DFT results

## trigonal titanium(IV) carbonate (P-3, no. 147)
r2SCAN+rVV10 results
bulk modulus: 43 GPa

## rhombohedral Rb4CaCl6 (R-3c, no. 167)
r2SCAN+rVV10 results
bulk modulus: 19 GPa

## tetragonal Dy3Ni2B2N3 (I4/mmm, no. 139)
DFT (r2SCAN) results
bulk modulus: 194 GPa

## orthorhombic Y2PtSi (Amm2, no. 38)
DFT (r2SCAN) results
bulk modulus: 98 GPa